Within r2SCAN, orthorhombic Hf3NiIr2Ga2Al (Amm2, #38) is found to have an elastic constant (C44) of 85.5 GPa, an elastic constant (C55) of 118 GPa and an elastic constant (C66) of 114 GPa.
Within r2SCAN, triclinic Cd3(BO3)2 (P-1, #2) is found to have an elastic constant (C24) of -2.1 GPa, an elastic constant (C25) of -4.3 GPa, an elastic constant (C26) of -6.0 GPa, an elastic constant (C34) of -4.4 GPa, an elastic constant (C35) of -7.1 GPa and an elastic constant (C36) of -8.2 GPa.
Within r2SCAN, orthorhombic Pt2ZrSi (platinum zirconium silicide) (Cmcm, #63) is found to have an elastic constant (C11) of 321 GPa, an elastic constant (C12) of 153 GPa, an elastic constant (C13) of 166 GPa, an elastic constant (C22) of 331 GPa, an elastic constant (C23) of 126 GPa and an elastic constant (C33) of 410 GPa.
EuPdGe (P21/c) was studied in r2SCAN, where its elastic constant (C44) equals 26.3 GPa, its elastic constant (C55) equals 32.6 GPa, its elastic constant (C66) equals 20.8 GPa, its elastic constant (C15) equals -10.5 GPa, its elastic constant (C25) equals 8.2 GPa and its elastic constant (C35) equals -5.6 GPa.
orthorhombic WFe2P12 (tungsten iron phosphide) (Pbcn, #60) was studied in r2SCAN, where its elastic constant (C44) equals 118 GPa, its elastic constant (C55) equals 133 GPa and its elastic constant (C66) equals 137 GPa.
Within r2SCAN, monoclinic KYbSiS4 (P21, #4) is found to have an elastic constant (C44) of 9.1 GPa, an elastic constant (C55) of 12.3 GPa, an elastic constant (C66) of 18.8 GPa, an elastic constant (C15) of -8.4 GPa, an elastic constant (C25) of -0.7 GPa and an elastic constant (C35) of -0.7 GPa.
triclinic EuHP4O12 (P-1, #2) was studied in r2SCAN, where its elastic constant (C11) equals 103 GPa, its elastic constant (C12) equals 26.4 GPa, its elastic constant (C13) equals -3.3 GPa, its elastic constant (C22) equals 109 GPa, its elastic constant (C23) equals 12.9 GPa and its elastic constant (C33) equals 63.3 GPa.
Within r2SCAN, AgCuIn2Sn2S8 (Imm2) is found to have an elastic constant (C44) of 37.5 GPa, an elastic constant (C55) of 42.7 GPa and an elastic constant (C66) of 16.7 GPa.
Within r2SCAN, tetragonal Ca2Pd4As3P (P-4m2, #115) is found to have an elastic constant (C11) of 131 GPa, an elastic constant (C12) of 77.4 GPa, an elastic constant (C13) of 96.9 GPa, an elastic constant (C33) of 153 GPa, an elastic constant (C44) of 19.5 GPa and an elastic constant (C66) of 19.4 GPa.
Within r2SCAN, orthorhombic Mg3WN3 (magnesium tungsten nitride) (Cmcm, #63) is found to have an elastic constant (C44) of 76.9 GPa, an elastic constant (C55) of 100 GPa and an elastic constant (C66) of 156 GPa.
triclinic SrLa7Cu3ZnO16 (P1, #1) was studied in r2SCAN, where its elastic constant (C24) equals -2.4 GPa, its elastic constant (C25) equals -0.9 GPa, its elastic constant (C26) equals -3.2 GPa, its elastic constant (C34) equals -0.1 GPa, its elastic constant (C35) equals -1.0 GPa and its elastic constant (C36) equals -0.5 GPa.
1T'-WTe2 (P21/m, #11) was studied in r²SCAN+rVV10, where its elastic constant (C44) equals 19.9 GPa, its elastic constant (C55) equals 1.0 GPa, its elastic constant (C66) equals 54.5 GPa, its elastic constant (C15) equals 1.2 GPa, its elastic constant (C25) equals -0.9 GPa and its elastic constant (C35) equals -0.5 GPa.
AgSn2(PO4)3 (R-3c) was studied in r2SCAN, where its elastic constant (C11) equals 224 GPa, its elastic constant (C12) equals 109 GPa, its elastic constant (C13) equals 99.9 GPa, its elastic constant (C33) equals 184 GPa, its elastic constant (C44) equals 61.7 GPa and its elastic constant (C14) equals -8.7 GPa.
monoclinic Ni4Zn5Ga intermetallic (C2/m, #12) was studied in r2SCAN, where its elastic constant (C46) equals 4.2 GPa.
Within r2SCAN, rhombohedral CoTi3Se6 (cobalt titanium selenide) (R-3, #148) is found to have an elastic constant (C15) of -7.4 GPa.
Within r2SCAN, HfCu4Zn (F-43m) is found to have an elastic constant (C11) of 227 GPa, an elastic constant (C12) of 118 GPa and an elastic constant (C44) of 86.4 GPa.